First-principles data

Formula	Case	Theory	Remark	Transition state energy ETS (referenced to the free gas and pristine glass) [eV]
glassy SnO₂	reaction Sn-O + HBr → Sn-Br + H-O of one molecule with one Sn-O bond, scission of a representative 2.05 Å bond, with 6 O around the attacked tin and 3 Sn around the leaving oxygen, whose other bonds lie 102° and 130° from it	r²SCAN+rVV10	barely checked against measurements; a learned potential made the glass; other bonds change too; probably about 0.2 eV too low, to judge by coupled cluster on molecules; the search is unsure in glasses with a metal; includes a lasting rearrangement of the glass	4.93